Simulation summary

With LAK on r2SCAN geometries, we obtain for an O atom (bonded to 1 In, 1 Ga and 1 Zn; 2.85 Å from the defect) at an O vacancy holding one H (charge +1; as H on metal; the missing O was bonded to 1 In, 1 Ga and 1 Zn; nearest metals Ga at 1.6 Å, Zn at 2.1 Å, In at 2.5 Å, Zn at 3.0 Å and In at 3.6 Å) in amorphous InGaZnO<sub>4</sub> with a low mass density of 5.24 g cm⁻³ (remark: such values missed their lab check; a learned potential made the glass) a ¹⁷O QCC (C_Q) of 4.98 MHz.
Calculations on an O atom (bonded to 3 In; 1.64 Å from the defect) at interstitial H (charge +1; as a hydroxyl; nearest metals In at 2.7 Å, In at 2.7 Å, In at 2.8 Å, In at 2.8 Å and In at 2.9 Å) in amorphous InGaZnO_x (In/Ga/Zn molar ratio 10/1/1) with HSE06 on r2SCAN geometries (remark: such values missed their lab check; a learned potential made the glass) yield a ¹⁷O QCC (C_Q) of 4.31 MHz.
Calculations on an O atom (of a hydroxyl; neighbours In at 2.25 Å (which has 6 O), In at 2.33 Å (5 O), In at 2.42 Å (6 O); H at 0.988 Å; 0.99 Å from the defect) at interstitial H (charge -1; as a hydroxyl; nearest metals Zn at 2.6 Å, In at 2.8 Å, In at 2.9 Å, In at 3.1 Å and In at 3.1 Å) in amorphous InGaZnO_x (In/Ga/Zn molar ratio 5/1/3) with DFT (r2SCAN) (remark: such values missed their lab check; a learned potential made the glass; metals trap two of the electrons, and in HSE06 such forms are almost never as stable as charge +1; includes a lasting rearrangement of the glass) yield a ¹⁷O QCC (C_Q) of -4.83 MHz and an electric-field-gradient (EFG) asymmetry η of 0.75.
With HSE06 on r2SCAN geometries, we obtain for an O atom (neighbours Ga at 1.87 Å (which has 4 O), Zn at 1.91 Å (3 O), Zn at 2.07 Å (4 O), Zn at 2.10 Å (4 O); 2.84 Å from the defect) at an O vacancy (charge +2; the missing O was bonded to 4 Zn; nearest metals Zn at 1.9 Å, Zn at 2.4 Å, Zn at 2.7 Å, Zn at 2.8 Å and Ga at 3.1 Å) in amorphous Ga-Zn oxide (Ga:Zn = 1:5) (remark: such values missed their lab check; a learned potential made the glass; includes a lasting rearrangement of the glass) a ¹⁷O QCC (C_Q) of 2.69 MHz and an electric-field-gradient (EFG) asymmetry η of 0.23.
With LAK on r2SCAN geometries, we obtain for an O atom (bonded to 1 In, 1 Ga and 1 Zn at 1.87 to 2.10 Å) in amorphous InGaZnO_x (In/Ga/Zn molar ratio 3/1/1) (undefected host, quenched structure no. 4) (remark: such values missed their lab check; a learned potential made the glass) a ¹⁷O QCC (C_Q) of 3.94 MHz.
With DFT (r2SCAN), we obtain for an O atom (bonded to 2 Ga; to 2 Ga and 1 Zn without the defect; 2.49 Å from the defect) at an O vacancy holding two H (charge +2; as one H on metal and a hydroxyl; the missing O was bonded to 3 Ga; nearest metals Ga at 1.6 Å, Ga at 2.0 Å, Ga at 2.7 Å, Ga at 3.4 Å and Ga at 3.4 Å) in amorphous GaZnO_x (Ga/Zn = 2/1) (remark: such values missed their lab check; a learned potential made the glass; includes a lasting rearrangement of the glass) a ¹⁷O QCC (C_Q) of -6.04 MHz and an electric-field-gradient (EFG) asymmetry η of 0.25.
Calculations on an O atom (bonded to 3 In and 1 Zn; 2.62 Å from the defect) at interstitial H (charge -1; as H on metal; nearest metals Zn at 1.6 Å, Zn at 1.8 Å, In at 2.6 Å, In at 2.8 Å and Zn at 3.2 Å) in amorphous InZnO_x (In/Zn = 1/1) with DFT (r2SCAN) (remark: such values missed their lab check; a learned potential made the glass; usually not the lowest form at this charge; includes a lasting rearrangement of the glass) yield a ¹⁷O QCC (C_Q) of -1.95 MHz and an electric-field-gradient (EFG) asymmetry η of 0.52.
With LAK on r2SCAN geometries, we obtain for an O atom (bonded to 3 In; 2.87 Å from the defect) at interstitial H (charge -1; as H on metal; nearest metals In at 1.7 Å, In at 2.4 Å, In at 3.1 Å, Zn at 3.3 Å and Zn at 3.6 Å) in amorphous InGaZnO_x (In/Ga/Zn molar ratio 4/2/3) (remark: such values missed their lab check; a learned potential made the glass; usually not the lowest form at this charge) a ¹⁷O QCC (C_Q) of 4.77 MHz.